DFT results

With DFT-PBE, we obtain for Hf$_3$ZrO$_8$ in P$\bar{4}$m2, #115 a unit-cell edge length a of 3.607 Å, a lattice constant c of 10.47 Å, a calculated density of 9.197 g/cm^3 and an average nearest-neighbor distance of 2.079 Å.
Calculations on AlBN$_2$ in Amm2, #38 (P = 2 GPa) with PBE+D3(BJ) yield a unit-cell edge length a of 5.940 Å, a b of 2.765 Å, a lattice constant c of 14.96 Å, a calculated density of 2.668 g/cm^3, an average nearest-neighbor distance of 1.556 Å and a smallest first-neighbour distance of boron of 1.378 Å.
With DFT-PBE, we obtain for Lu$_2$Ge$_2$O$_5$ in P$\bar{3}$m1, #164 (P = 4.5 GPa) a unit-cell edge length a of 3.370 Å, an average nearest-neighbor distance of 2.250 Å, a smallest first-neighbour distance of germanium of 2.371 Å and a longest Ge–X distance (X = first-shell neighbor) of 2.396 Å.
With DFT-PBEsol, we obtain for D022 TaAl$_3$ (P = 4 GPa) a unit-cell edge length a of 3.793 Å, a lattice constant c of 8.418 Å, a calculated density of 7.184 g/cm^3, an average nearest-neighbor distance of 2.682 Å, a smallest first-neighbour distance of tantalum of 2.682 Å and a longest Ta–X distance (X = first-shell neighbor) of 2.833 Å. When TaAl3 (D022, I4/mmm) at ambient pressure is measured, a = 3.842, c = 8.553 Å. When TaAl3 (I4/mmm) at ambient pressure is measured, the density is 7.02 g/cm³ (given as specific gravity).
Calculations on BaSrBi in Imm2, #44 with DFT-PBE yield a unit-cell edge length a of 5.257 Å, a b of 5.291 Å, a lattice constant c of 18.69 Å, a calculated density of 5.544 g/cm^3, an average nearest-neighbor distance of 3.537 Å and a smallest first-neighbour distance of bismuth of 3.493 Å.
With PBE+D3(BJ), we obtain for paraguanajuatite (Bi$_2$Se$_3$) (biaxially strained by -0.8% in the (0001) plane) a unit-cell edge length a of 4.112 Å, a lattice constant c of 28.66 Å, a calculated density of 7.773 g/cm^3, an average nearest-neighbor distance of 2.899 Å, a smallest first-neighbour distance of selenium of 2.858 Å and a longest Se–X distance (X = first-shell neighbor) of 3.063 Å. In the lab, unstrained Bi2Se3 (hexagonal, R-3m) shows a density of 7.5 g/cm³ (298 K). In the lab, unstrained Bi2Se3 (tetradymite, R-3m) shows a = 4.143, c = 28.676 Å (298 K).
With DFT-PBE, we obtain for Zn2Hg2S2TeSe in Pm (-1.5% biaxial strain in the (001) plane) a unit-cell edge length a of 6.804 Å, a b of 4.160 Å, a lattice constant c of 7.426 Å, a calculated density of 6.341 g/cm^3, an average nearest-neighbor distance of 2.458 Å and a smallest first-neighbour distance of sulfur of 2.332 Å.
Calculations on RuPdGe in P4/nmm, #129 (biaxially strained by +1.5% in the (001) plane) with DFT-PBE yield a unit-cell edge length a of 3.910 Å, a lattice constant c of 6.202 Å, a calculated density of 9.811 g/cm^3, an average nearest-neighbor distance of 2.479 Å, a smallest first-neighbour distance of germanium of 2.462 Å and a longest Ge–X distance (X = first-shell neighbor) of 2.827 Å.